## polar orthorhombic hafnia in Pca2_1, no. 29, lanthanum dopant on a hafnium site (La_Hf), spin magnetic moments of 2 and 1 μB in charge states +1 and 0, respectively, metastable in charge state 0
DFT-HSE06 results
remark: the same atoms are lower as another defect
mass-weighted displacement ΔQ between the charge states (+1/0): 3.15 amu^½ Å
largest displacement of an atom between the charge states (+1/0): 0.21 Å